Calculated properties

r2SCAN with semicore states run on non-crystalline In–Ga–Zn oxide with [In]:[Ga]:[Zn] = 2:1:1, In atom (bonded to 6 O at 2.08 to 2.58 Å), defect-free, melt-quenched sample 8 (remark: such values missed their lab check, which had only other elements; a learned potential made the glass) finished: C_Q (e²qQ/h) of ¹¹⁵In = 238 MHz
r2SCAN meta-GGA run on amorphous ternary oxide containing indium and zinc in a mole ratio of 5 to 1, O atom (bonded to 3 In and 1 Zn; 2.91 Å from the defect) at an O vacancy holding one H (charge +1; as H on metal; the missing O was bonded to 2 In and 1 Zn; nearest metals Zn at 1.9 Å, In at 2.2 Å, In at 2.6 Å, Zn at 2.7 Å and In at 3.3 Å) (remark: such values missed their lab check; a learned potential made the glass; includes a lasting rearrangement of the glass) finished: ¹⁷O quadrupole coupling C_Q (eQV_zz/h) = 4.59 MHz, asymmetry ηQ of the quadrupole coupling tensor = 0.56
HSE06 on r2SCAN geometries run on non-crystalline In–Ga–Zn oxide with [In]:[Ga]:[Zn] = 2:1:2, O atom (bonded to 3 In; 3.60 Å from the defect) at two interstitial H from a split H2 (charge 0; as one H on metal and a hydroxyl; the metals nearest to either H are Zn at 1.6 Å, In at 2.7 Å, In at 2.8 Å, Zn at 2.8 Å and In at 3.1 Å) (remark: such values missed their lab check; a learned potential made the glass) finished: ¹⁷O quadrupole coupling C_Q (eQV_zz/h) = 3.27 MHz
r2SCAN meta-GGA run on CaO (Fm-3m), in tension along [110], other stresses relaxed finished: stiffness of the softest long-wavelength acoustic mode at a tensile strain of 15% = 15.4 GPa
r2SCAN meta-GGA run on interstitial C near the interface of SiO2 on the polar faces of 4H-SiC (model 3), 1.9 Å into the 4H-SiC from interface 1, the Si face, (0001), of 4H-SiC against SiO2, bonded to 1 C + 2 Si at charge +2, bonded to 4 Si at charge -2 (remark: one site in one model; its depth differs with its charge; the same calculation in HSE06 missed its lab check) finished: +2/+1 CTL referenced to the 4H-SiC VBM = 0.28 eV
HSE06 hybrid DFT run on O vacancy near the interface of HfO2/SiO2 on Si(001) (model 2), d = 2.8 Å into a-SiO2 from the second SiO2–HfO2 interface (#3), 2 Si nearest neighbours (remark: one site in one model; one charge is only metastable; not converged with the cell's size; this method missed its lab check) finished: thermodynamic transition level ε(+2/0) relative to the Si valence band maximum = -0.65 eV, E_CBM(Si) − ε(+2/0) = 1.77 eV, (+2/0) charge transition level above the VBM of amorphous HfO2 = 2.10 eV, thermodynamic transition level (+2/0), energy below the conduction band minimum of amorphous HfO2 = 3.45 eV, (+2/0) charge transition level above the VBM of amorphous SiO2 = 3.00 eV, thermodynamic transition level (+2/0), energy below the conduction band minimum of amorphous SiO2 = 4.47 eV
HSE06 hybrid DFT run on 4H-carborundum, carbon-site chlorine paired with silicon-site magnesium, 4H polytype, charge 0, spin 1/2, on the hexagonal site of C and the quasi-cubic site of Si, about C1 symmetry, nucleus: Si with 3 C at 1.83 Å, 1 Cl at 2.47 Å and 3 Si at 2.61 to 2.64 Å, with the most spin (remark: the isotropic part lacks core polarization) finished: ²⁹Si a_iso = -111 MHz, axial component b of the ²⁹Si hyperfine tensor (A∥ = a + 2b) = -47.5 MHz
LAK ΔSCF on r2SCAN geometries run on non-crystalline In–Ga–Zn oxide with [In]:[Ga]:[Zn] = 3:1:1, nearest metal to an H on metal at interstitial H (charge -1) (remark: not checked against measurements; a learned potential made the glass; some sites include a lasting rearrangement of the glass; most sites probably have a lower form) finished: Zn 2p XPS BE shift variability between sites where the probed atom is Zn (1 SD, n = 11) = 0.17 eV